Simulation summary

trigonal Mg5ZnTe6 (P31m, No. 157), keeping the ZnCd5Te6 lattice by DFT-PBE => m_h* (harmonic average over directions) 0.405 mₑ
orthorhombic AlB7N4P4 (Pmm2, No. 25) by GFN1-xTB (tight binding) => m_h* (harmonic average over directions) 2.042 mₑ
trigonal GeSi2 (P-3m1, No. 164), +2% isotropic strain within the (0001) plane by DFT-PBEsol => m_h* (harmonic average over directions) 0.230 mₑ, strain energy 10.03 meV per atom, mean in-plane normal stress in the tension-positive convention 3.789 GPa
monoclinic Sc5InN6 (P2/m, No. 10) by DFT-r2SCAN => m_h* (harmonic average over directions) 0.473 mₑ
18R-ZnS, +0.5% [0001] uniaxial strain by WC => m_h* (harmonic average over directions) 0.397 mₑ [measured: unstrained ZnS (phase not stated): hole mass 0.57 m_e (average weighted mass)]
monoclinic In3Ga3S2Se4 (Cm, No. 8) by DFT (LDA) => m_h* (harmonic average over directions) 0.167 mₑ
nitratine (NaNO3) (R-3c, No. 167), +1.5% isotropic strain within the (11-20) plane by DFT-PBE (remark: doubtful) => m_h* (harmonic average over directions) 7.081 mₑ
hexagonal LiO (P63/mmc), -0.5% uniaxial strain along [11-20] by DFT-PBEsol (remark: doubtful) => m_h* (harmonic average over directions) 2.642 mₑ
tetragonal ordered Ge0.5Si0.5S2 (I-4, No. 82), +2.4% [110] uniaxial strain by DFT-PBE (remark: doubtful) => m_h* (harmonic average over directions) 1.351 mₑ
monoclinic InBAl2As4 (Pm, No. 6), -1.6% [100] uniaxial strain by rev-vdW-DF2 => m_h* (harmonic average over directions) 0.174 mₑ
trigonal ordered WS0.25Se1.75 (P3m1, No. 156), +1.6% isotropic strain within the (0001) plane by DFT (LDA) => m_h* (harmonic average over directions) 0.943 mₑ
trigonal Cs4RhCuC4 (P-3m1, No. 164), +4.5% isotropic strain within the (11-20) plane by DFT-PBEsol (remark: doubtful) => m_h* (harmonic average over directions) 3.473 mₑ, strain energy 40.51 meV per atom
ordered Sn0.5Ge0.5Te, free-standing 2D crystal, +2% equibiaxial in-plane strain by DFT-PBEsol => m_h* (harmonic average over directions) 0.159 mₑ, strain energy 6.451 meV per atom, average in-plane stress (tensile positive) 1.093 N/m
trigonal Cd2ZnSeTe2 (P3m1, No. 156), +1.5% isotropic strain within the (0001) plane by DFT-PBE => m_h* (harmonic average over directions) 0.175 mₑ, strain energy 3.103 meV per atom, mean in-plane normal stress in the tension-positive convention 1.054 GPa
monoclinic Y2GeO5 (C2/c, No. 15), +2.4% isotropic strain within the (100) plane by DFT-PBEsol => m_h* (harmonic average over directions) 1.684 mₑ, strain energy 5.471 meV per atom, mean in-plane normal stress in the tension-positive convention 2.792 GPa
tetragonal PbCaSn2O6 (P4/mmm, No. 123) by DFT-PBEsol (remark: doubtful) => m_h* (harmonic average over directions) 1.716 mₑ
HgZnSe2 (P63mc) by TASK => m_h* (harmonic average over directions) 0.226 mₑ
monoclinic GeSi2O6 (C2, No. 5), +0.8% isotropic strain within the (100) plane by DFT-PBEsol (remark: doubtful) => m_h* (harmonic average over directions) 3.594 mₑ
cubic CaTiO3 (Pm-3m), at 1.5 GPa by DFT-PBE (remark: doubtful) => m_h* (harmonic average over directions) 1.147 mₑ
In2NbSbO8 (Cm) by r²SCAN+D3(BJ) (remark: doubtful) => m_h* (harmonic average over directions) 5.657 mₑ
cubic PbHfO3 by DFT-PBEsol (remark: doubtful) => m_h* (harmonic average over directions) 1.614 mₑ
rhombohedral ScGaZnO4 (R3m, No. 160), -1.5% [11-20] uniaxial strain by DFT-PBE (remark: doubtful) => m_h* (harmonic average over directions) 1.281 mₑ
monoclinic ordered Ga0.4Al0.6Sb (Cm, No. 8), -1.5% isotropic strain within the (001) plane by GLLB-SC => m_h* (harmonic average over directions) 0.146 mₑ
trigonal ordered Mg0.25Cd0.5Zn0.25O (P3m1, No. 156) by PBE+U (remark: doubtful: the gap is so narrow that the bands may be inverted) => m_h* (harmonic average over directions) 0.362 mₑ